Computed values

H2 adsorbed on the N-precovered (13.8 nm⁻²), Al/Sc-terminated Al3Sc(111) surface, periodic surface cell of 1.16 square nanometres
functional: RPBE//rev-vdW-DF2
remark: the same calculation in rev-vdW-DF2 missed its lab check on clean surfaces; the surface itself rearranges; the layer rearranges into a lower form than its reference; the layer is metastable
E_ad (negative = bound): 0.02 eV

non-crystalline In-Ga oxide of metal composition In:Ga = 1:1, Ga atom (neighbours O at 1.83, 1.86 and 1.89 Å; H at 1.58 Å; nearest metal Ga at 2.90 Å; 1.58 Å from the defect) at an O vacancy holding two H (charge +2; as one H on metal and a hydroxyl; the missing O was bonded to 1 In and 2 Ga; nearest metals Ga at 1.6 Å, In at 2.1 Å, Ga at 2.7 Å, Ga at 3.0 Å and In at 3.2 Å)
functional: LAK ΔSCF on r2SCAN geometries
remark: not checked against measurements; a learned potential made the glass; without the cell's charged background, about 0.2 eV higher per unit of positive charge
ΔE_B(Ga 2p) with respect to the pristine-film Ga average: 0.19 eV

NH3 adsorbed on Mo(110) precovered with 12.5 NH per nm², 1.12 nm² cell
functional: RPBE//rev-vdW-DF2
remark: the same calculation in rev-vdW-DF2 missed its lab check on clean surfaces
E_ad (negative = bound): 0.09 eV
ΔΔE_ads vs. clean surface (positive = weaker binding): 0.76 eV

the gas-phase ion-pair formation e⁻ + ZrCp2Me2 → ZrCp2Me⁺ + CH3⁻ + e⁻
functional: r2SCAN-D4//ωB97X-D3(BJ)
remark: not checked against measurements
thermochemical onset at 0 K: 8.30 eV

H3O⁺-promoted hydrolysis of the Si–Cl bond of SiH3-Cl in aqueous acid, with 3 extra explicit water molecules and 1 M etchant, via an associative route
functional: ωB97M-V/SMD//B3LYP-D4
remark: this method missed its lab check; probably too high, as the hydronium must stay beside the bond
electronic energy change on forming the reactant complex from the isolated reactants: -16.4 kJ mol⁻¹
electronic energy of the adduct intermediate relative to the separated reactants: -14.2 kJ mol⁻¹
electronic energy of TS2 (Si-Cl bond cleavage and H transfer) relative to the separated reactants: 8.1 kJ mol⁻¹
product complex (PC) electronic energy relative to infinitely separated reactants: -10.2 kJ mol⁻¹

gas-phase dissociative electron attachment e⁻ + CuCl(CNMe) → Cu(CNMe)⁻ (as loosely held pieces) + Cl, CNMe: methyl isocyanide
functional: B2GP-PLYP-D3(BJ)//ωB97X-D3(BJ)
remark: not checked against measurements
thermochemical onset at 0 K: 4.53 eV

hydroxylated (101) surface of α-cristobalite SiO2, 4.9 OH nm⁻², all single silanols, reaction O-SiMe3* + SiH2(NEt2)2 → O-SiH2(NEt2)* + SiMe3(NEt2) (inhibitor's displacement; following O-H* + SiMe3(NMe2) → O-SiMe3* + HNMe2; the grafted Si is bonded to one O of the surface), 1.63 nm² simulation cell
functional: ωB97M-V//r2SCAN+rVV10
remark: not checked against measurements; a higher saddle may lie on the way
E_a (relative to the adsorbed state): 2.26 eV
ΔE‡ measured from the infinitely separated reactants: 1.20 eV
E_b,rev referenced to the adsorbed products: 1.83 eV
overall energy barrier including desorption (largest rise from any state to a later one): 2.26 eV

clean TiN(100) surface, ordered monolayer of the phosphonic acid C4H11O3P (R-PO(OH)2 → RPO3H* + ½ H2, R = butyl), packing density 3.74 molecules/nm², 1 per supercell
functional: optB88-vdW on rev-vdW-DF2 geometries
remark: not checked against measurements; noisy by about 0.05 eV
surface work function prior to functionalisation: 3.20 eV

gaseous MoCp2(OH)2⁺, doublet, cation of: bis(cyclopentadienyl)dihydroxomolybdenum
functional: ωB97X-D3(BJ)
O–Mo–O valence angle: 87 deg

polar orthorhombic (Pca21) Hf0.5Zr0.5O2 with Zn on 3.12% of the cation sites and compensating vacancies on 1.56% of the O sites, stress-free, one quasi-random Zr16Hf15ZnO63 cell
functional: r2SCAN+rVV10
theoretical density: 8.065 g cm⁻³
effective polar vibrational mode frequency: 305 cm⁻¹

InGaZnO4 (amorphous, quench rate = 270 K/ps), Zn atom (bonded to 3 O; to 4 O without the defect; 1.67 Å from the defect) at an O vacancy (charge 0; the missing O was bonded to 1 Ga and 2 Zn; nearest metals Ga at 1.5 Å, Zn at 1.7 Å, Zn at 1.9 Å, Ga at 2.7 Å and Ga at 2.7 Å)
functional: DFT (r2SCAN)
remark: such values missed their lab check; a learned potential made the glass; includes a lasting rearrangement of the glass
⁶⁷Zn C_Q: 15.1 MHz
asymmetry parameter η of the electric field gradient tensor: 0.67

the gas-phase dissociative electron attachment e⁻ + Ti(MeCp)Br3 → TiBr3 + MeCp⁻
functional: B2GP-PLYP-D3(BJ)//ωB97X-D3(BJ)
remark: not checked against measurements
thermochemical onset at 0 K: 2.05 eV

cubic Y2O3, O vacancy (V_O), charge state +2
functional: DFT (r2SCAN)
remark: such values missed their lab check, which had only other elements
initial-state ΔE_B(Y 3d), defective minus perfect crystal, for a single atom 2.5 Å from the defect centre (lower signed value of 2 site types there): 0.62 eV
yttrium 3d initial-state chemical shift in binding energy, referenced to the perfect lattice and averaged over the 2 atoms in the higher-valued of 2 distinct sets lying 2.5 Å from the centre of the defect: 0.73 eV
Y 3d binding energy shift relative to defect-free bulk in the initial-state approximation (single atom 2.6 Å from the defect centre): 0.75 eV

CF2/hydroxylated m-HfO2(-111), OH density 2.3 nm⁻² terminal and 2.3 nm⁻² bridging, molecular adsorption, coverage 0.76 nm⁻²
functional: r2SCAN+rVV10
remark: at best metastable, as a reacted form is lower in r2SCAN+rVV10; a bond of the surface opens
slab deformation energy: 1.40 eV
adsorbate strain energy (distortion/interaction analysis): 0.33 eV
interaction energy between the distorted adsorbate and distorted surface: -3.46 eV
change in nonlocal dispersion energy on adsorption: -0.23 eV
change in zero-point energy upon adsorption: 0.10 eV
highest harmonic vibrational frequency of the adsorbate: 1108 cm⁻¹

thiophene adsorbed on Co(0001), with a full layer of H in fcc hollows, coverage 1.19 per nm², reacted: C4H6S (with H2 from the surface, on Co)
functional: r2SCAN+rVV10
remark: not checked against measurements; other products may be lower
reactive adsorption energy E_ads vs. gas-phase adsorbate (more negative = stronger binding): -0.87 eV

BN [F-43m], under uniaxial tension along [111], all other stress components relaxed
functional: DFT (r2SCAN)
volume change at 1% tensile strain: 0.9 %
volume change at 2.5% tensile strain: 2.2 %
volume change at 5% tensile strain: 4.3 %
volume change at 7.5% tensile strain: 6.5 %
volume change at 8.8% tensile strain: 7.5 %
volume change at 9.5% tensile strain: 8.2 %

the aqueous cleavage of the Si-O bond of Si(OH)F2-OSiH3 (a cluster model of SiO2) by water (helped by NH4⁺), 3 further explicit waters, etchant at 1 mol/L, an alternative to the lowest path found, associative path
functional: LC-ωPBE-D3(BJ)/SMD//B3LYP-D4
remark: this method missed its lab check
largest free energy barrier at 25 °C measured from the reactants or any preceding minimum: 53.9 kJ mol⁻¹

KAu3Sn3 [Pmmn], r2SCAN structure, axes a < b < c
functional: HSE06 + Boltzmann transport with a constant mean free path
remark: the same calculation in r2SCAN missed its lab check
295 K ordinary Hall coeff. (low field, B along a, − for electrons, + for holes): -0.293 ×10⁻¹⁰ m³/C
weak-field ordinary Hall coefficient at 295 K with the magnetic field along the b axis: -2.56 ×10⁻¹⁰ m³/C
initial slope dρ_H/dB of the ordinary Hall resistivity at 295 K for B ∥ c (negative if electron-like): -0.867 ×10⁻¹⁰ m³/C
directionally averaged low-field Hall coefficient R_0 at T = 295 K: -1.24 ×10⁻¹⁰ m³/C

Si-Ge bond oxidation in SiGe (modeled as a SiF3-GeH3 cluster) by peracetic acid (PAA) in aqueous solution, 3 extra explicit H2O, [etchant] = 1 M, multistep oxidation pathway
functional: ωB97M-V/SMD//B3LYP-D4
remark: this method missed its lab check
G_rel of the reactant complex (RC) at 25 °C, with the infinitely separated reactants set to zero: 27.0 kJ mol⁻¹
ΔG‡(TS1) vs. separated reactants (Si–O formation + H transfer, 25 °C): 35.5 kJ mol⁻¹
Gibbs energy of the addition intermediate at 25 °C measured from the isolated reactants: 27.6 kJ mol⁻¹
relative free energy ΔG of transition state 2 (H transfer accompanying Ge–O formation and rupture of Si–Ge and O–O) at 25 °C with the separated reactants taken as zero: 49.5 kJ mol⁻¹
ΔG(separated reactants → product complex) at 25 °C: -454.5 kJ mol⁻¹

gas-phase ion-pair formation e⁻ + ZrCl3(OEt) → ZrCl2(OEt)⁺ + Cl⁻ + e⁻
functional: PBE0-D3(BJ)//ωB97X-D3(BJ)
remark: not checked against measurements
thermochemical onset at 0 K: 8.47 eV

gas-phase reaction Ru(EtCp)2 + Si(NH2)4 → Ru(NHSi(NH2)3)(EtCp) + EtCpH, second reactant: a molecular model of an amino group; surface modeled: silicon nitride; EtCpH: 1-ethylcyclopentadiene
functional: ωB97X-D3(BJ)
remark: the new group bends back onto the metal, which a surface may not allow
Ru–N internuclear separation for the new bond in the first-listed product: 1.97 Å
Mayer bond order of the first product's new ruthenium–nitrogen bond: 0.65
Ru Hirshfeld charge (first product): 0.30 e

pristine Ru(0001) compared to a-SiO2 with a surface OH density of 4.1 per nm², initial uptake of bis(cyclopentadienyl)ruthenium after the inhibitor trimethoxy(propyl)silane (100 Pa; a full layer wherever it stays), precursor pressure of 10 Pa
functional: transition-state theory on rev-vdW-DF2//r2SCAN+rVV10 (no better than guessing on published processes)
remark: this method missed its lab check on sticking probabilities; first steps on ideal surfaces, not a film's selectivity; one patch of a glass that a learned potential made; the slab has a lower form; this approach missed its lab check on selectivity; uptake on Ru(0001) may be too high
log10 of the uptake rate ratio of Ru(0001) to SiO2 at 150 °C: 8.4
log10 of the uptake rate ratio of Ru(0001) to SiO2 at 250 °C: 5.9
log10 of the uptake rate ratio of Ru(0001) to SiO2 at 350 °C: 4.2

otherwise hydrogen-covered (0001) face of 4H-SiC with bilayer steps, reaction H2O(g) → OH* + H* (dissociative adsorption; OH goes to the Si atom and H to the C atom) at an atom of a step's edge and a top atom bonded to it (bare C and bare Si), 2.62 nm² simulation cell
functional: transition-state theory on rev-vdW-DF2//r2SCAN+rVV10
remark: r2SCAN+rVV10 missed its lab check on barriers
log10 of the reaction rate per free site in s⁻¹ from the gas at 1 Torr and 1600 °C: 4.6
log10[k(1100 °C)/s⁻¹], starting from the adsorbed state: 12.1
log10[k(1350 °C)/s⁻¹], starting from the adsorbed state: 12.2
log10[k(1600 °C)/s⁻¹], starting from the adsorbed state: 12.3

substitutional Cl at a top-layer Al site of the Al/Ru-terminated RuAl(110) surface, Cl shifts off the site during geometry optimization
functional: BEEF-vdW on rescaled rev-vdW-DF2 geometries
remark: the same calculation in rev-vdW-DF2 missed its lab check on pure metals
formation energy of substitutional Cl on the Al site relative to HCl(g) − 1/2 H2(g) and Al(s): 1.50 eV
E_segr from a like site at 4.2 Å depth to this site (negative if exothermic): -3.65 eV

Cl–Ir pair (neutral atoms, isolated), state: lowest found, ratio: interaction energy / unscreened nuclear repulsion energy
functional: scalar-relativistic r2SCAN
remark: not checked against measurements
screening function φ(0.3 Å): 0.121
screening function φ(0.35 Å): 0.0948
screening function φ(0.4 Å): 0.0749
screening function φ(0.45 Å): 0.0594
screening function φ(0.5 Å): 0.0476
screening function φ(0.6 Å): 0.0316

interstitial H in amorphous In-Ga-Zn-O with an In:Ga:Zn atomic ratio of 1:2:1, 171-atom supercell, sample 8
functional: DD-PBE0
remark: a learned potential made the glass; the activation energy is too high, to judge by measurements
long-range diffusion barrier relative to the most stable site, q = +1: 1.75 eV

otherwise H-passivated Si(001)-2×1 surface, reaction SiHCl(g) → SiHCl* (addition to dangling bonds; the Si atom bridges the two sites) at the two atoms of one dimer (bare Ge and bare Ge), 2.36 nm² simulation cell
functional: r2SCAN+rVV10
zero-point energy correction to the activation energy from the adsorbed state: -0.01 eV
ZPE(TS) − ZPE(separated reactants): 0.05 eV

magnesium cluster (n = 4) on a bare alpha-phase Al2O3(0001) substrate, lowest-energy geometry found, no chemical reaction with the support
functional: r2SCAN+rVV10
remark: this method missed its lab check
island binding energy per atom with respect to well-separated adatoms (> 0 if bound): 0.11 eV
single-atom removal energy, referenced to an isolated adatom on the surface: -0.10 eV
per-atom energy with the bulk metal as zero: 0.01 eV
binding energy per atom relative to free atoms (positive = bound): 1.81 eV
splitting energy into 2-atom + 2-atom adsorbed clusters: 0.97 eV

amorphous In-Ga-Zn oxide (In:Ga:Zn = 2:1:1), In atom (bonded to 5 O; 3.57 Å from the defect) at an O vacancy (charge 0; the missing O was bonded to 3 In and 1 Ga; nearest metals In at 1.8 Å, Ga at 1.9 Å, In at 2.6 Å, In at 3.4 Å and In at 3.6 Å)
functional: DFT (r2SCAN)
remark: not checked against measurements; a learned potential made the glass; with the core hole its sign may differ
In 1s BE shift (initial state only) vs. mean In BE of the defect-free film: -0.67 eV
defect-induced initial-state shift in the In 1s binding energy of the same atom: -0.02 eV

non-crystalline In-Zn oxide of metal composition In:Zn = 1:1, O atom (bonded to 2 In and 2 Zn; to 4 Zn without the defect; 1.55 Å from the defect) at an O vacancy holding one H (charge +1; as H on metal; the missing O was bonded to 3 In and 1 Zn; nearest metals In at 2.0 Å, In at 2.3 Å, In at 2.5 Å, Zn at 2.6 Å and Zn at 2.6 Å)
functional: LAK on r2SCAN geometries
remark: such values missed their lab check; a learned potential made the glass
¹⁷O quadrupolar coupling constant C_Q: -1.80 MHz

Si(SiH3)3-Br + H2O (aqueous Si-Br cleavage assisted by HF, cluster model of halogen-etched Si), with 3 extra explicit water molecules and 1 M etchant, via an associative route
functional: r2SCAN-D4/SMD//B3LYP-D4
remark: this method missed its lab check; in ωB97M-V/SMD it lies below a neighboring minimum, so is no barrier from that side
ΔG_TS2 (Si-Br breaking + 2 H transfers, T = 25 °C, relative to the free reactants): 21.5 kJ mol⁻¹

P21/c monoclinic phase of HfO2 with La dopants at 6.25% of cation sites and charge-neutralizing O vacancies at 1.56% of sites, epitaxially strained to the (001) plane of the polar phase at +2% biaxial strain, in its own lowest-energy orientation, single Hf30La2O63 SQS
functional: DFT (r2SCAN)
remark: not checked against measurements
pseudocubic lattice parameter, shortest axis: 5.158 Å
intermediate edge length of the pseudocubic cell: 5.159 Å
largest of the three pseudocubic cell lengths: 5.387 Å